When the dissociation of adsorbed MoO2I into adsorbed MoO2 and I on Mo/Si-terminated tetragonal MoSi2(110) is calculated with r2SCAN+rVV10//rev-vdW-DF2 (remark: this method puts whole depositions too far uphill), the energy of reaction with all species adsorbed separately is 0.17 eV.

When the etch step (*N)2(*NH)SiH + HCl(g) → (*N)2(*NH)SiCl + H2(g) (HCl replacing H) on (0001) face of beta-Si3N4 carrying 6.0 NH2 and 6.0 NH groups per square nanometer (1.50 nm² cell) is calculated with HSE06-D3(BJ)//r2SCAN+rVV10 (remark: not checked against measurements), the relative energy of the separated products (separated reactants = 0) is -1.00 eV, the ΔE_rxn from isolated reactants to adsorbed products (before desorption) is -1.08 eV and the energy required to desorb the volatile reaction product is 0.07 eV.

When the dissociation of adsorbed CH3OH into adsorbed CH2OH and H on Cl-precovered Ir(111) (7.8 Cl atoms per nm²) (1.03 nm² cell) is calculated with r2SCAN+rVV10//rev-vdW-DF2 (remark: not checked against measurements; the layer rearranges into a higher form than its reference, and a lower one may exist; the search may have missed a lower arrangement of the layer), the energy of reaction with all species adsorbed separately is 0.58 eV.

When SiF(CH3)3* dissociation into SiF(CH3)2* and CH3* on Pt(111) is calculated with RPBE//rev-vdW-DF2 (remark: not checked against measurements), the energy of reaction with all species adsorbed separately is -0.62 eV.

We ran HSE06-D3(BJ)//r2SCAN+rVV10 on the etch step (*Si)2(*SiH)GeH → the surface without it + GeH2(g) (GeH2 leaving, with its neighbour's H) on Si0.5Ge0.5(100)-2×1 with one H saturating the dangling bond of each dimer atom (at the Ge that starts bonded to H at 1.54, Si at 2.40, Si at 2.41 and Si at 2.44 Å, whose 2.41 Å bond breaks, whose 2.40 Å bond breaks, whose 2.44 Å bond breaks, 1.22 nm² cell) (remark: not checked against measurements; one random arrangement of the alloy) and found that its reaction energy (to the separated products, at the best site found) is 6.45 eV.

We ran PBE0-D3(BJ) on r2SCAN+rVV10 geometries on the reaction Si-OH + H2S → Si-SH + H2O of one molecule with one Si-OH bond in amorphous SiO2 (OH/Si = 1/6, modeled as Si36O75H6) (at one 1.62 Å bond picked for a low product, with the attacked Si bonded to 4 O, and the leaving O to 1 H and 1 Si at an angle of 118° to the bond) (remark: the same calculation in r2SCAN+rVV10 missed its lab check on reaction energies; the glass is a bond-switching model) and found that its final-state energy relative to the free reactant molecule and pristine glass (by-product in the gas phase, negative if exoergic) is 0.40 eV.

We ran RPBE//rev-vdW-DF2 on the reaction Ni(tmeda)(CH3)Cl* + H* → Ni(tmeda)Cl* + CH4* on Al-terminated Ni2Al3(10-11) (tmeda: tetramethylethylenediamine) (remark: this method puts whole depositions too far uphill; a bond is so stretched that an adsorbate may be little more than its pieces) and found that its energy of reaction with all species adsorbed separately is -0.75 eV.

We ran HSE06-D3(BJ)//r2SCAN+rVV10 on the reaction F* + H* → HF(g) (recombinative desorption) at two neighbouring top atoms (Ge-F and Sn-H) on otherwise H-covered Ge(111) (1.25 nm² cell) (remark: not checked against measurements) and found that its overall reaction energy, products separated is 1.52 eV, its reaction energy, final state = products on the surface before desorption is 1.18 eV and its energy cost of desorbing the gaseous product from the surface is 0.34 eV.